{"formula": "Na₃LaN", "sg": "P4/mmm", "xc": "DFT (r2SCAN)", "calculated density [g/cm^3]": 2.49, "E_coh [eV per atom]": 2.95, "electronic density of states at the Fermi level N(EF) [per eV per atom]": 0.321}
{"formula": "O3-NaVO₂", "case": "temperature: 300", "xc": "r2SCAN+U", "relative weight of four-phonon processes in the scattering of heat-conducting phonons at 300 K (r2SCAN+U Boltzmann transport) [%]": 5.2, "r2SCAN+U BTE phonon MFP at 50% thermal conductivity accumulation at 300 K [nm]": 14.8}
{"formula": "Ba2CeS4", "sg": "Pbam", "xc": "r2SCAN+rVV10", "calculated density [g/cm^3]": 4.35, "signed distance to the hull of all other phases (positive above) [meV/atom]": 6, "E_coh [eV per atom]": 5.32}
{"formula": "RbKTiMoN4", "sg": "Pca21", "xc": "DFT (r2SCAN)", "shear modulus [GPa]": 33, "Young's modulus (Y) [GPa]": 84}
{"formula": "MnTi₂O₆", "sg": "Pnnm", "xc": "HSE06, on the structure from r2SCAN", "optical dielectric constant": 6.71}
{"formula": "Os₂TiAl (101) surface", "sg": "P4/mmm", "xc": "DFT (r2SCAN)", "γ_surf [J m-2]": 3.10}
{"formula": "La₂Sb₂O₇", "sg": "Fd3̄m", "xc": "DFT (r2SCAN)", "E_form [eV per atom]": -2.44}
{"formula": "CaSi₇As₂", "sg": "P4̄m2", "xc": "DFT (r2SCAN)", "V/N [Å^3/atom]": 21.1}